DFT results

DFT (LDA) gives MoTi in Pm-3m, no. 221 a density of states within about 0.2 eV of the Fermi level of 1.608 states/eV per atom and an energy relative to the Cmmm structure of 44.40 meV/atom.
PET-OMat-S (machine-learned potential) predicts that Pt2LaKSb2 in Pmm2, no. 25 (ε_biax = -1.5% in the (001) plane) has an energy relative to the unstrained cell of 1.873 meV/atom and a mean in-plane stress, positive in tension of -0.774 GPa.